When Mg on Hf's site next to a vacancy of O in HfO2 (Pca21) (in its lowest form at each charge) is calculated with HSE (remark: its two charges lie on unlike sites or axes; not checked against measurements), the charge-state transition level (2−/−) referenced to the VBM is 4.63 eV, the pressure derivative of the (-1/-2) level position above the valence-band maximum is -8 meV/GPa and the pressure coefficient of the (-1/-2) transition level relative to the conduction band, as depth below the CBM is 17 meV/GPa. We ran HSE on O on the C site paired with a H interstitial defect in 3C-silicon carbide (ground-state structure at each charge state q) (remark: the pair may not be bound; not checked against measurements) and found that its charge-state transition level (+/3+) referenced to the VBM is 0.42 eV, its pressure derivative of the (+3/+1) level position above the valence-band maximum is 8 meV/GPa and its pressure coefficient of the (+3/+1) transition level relative to the conduction band, as depth below the CBM is -10 meV/GPa.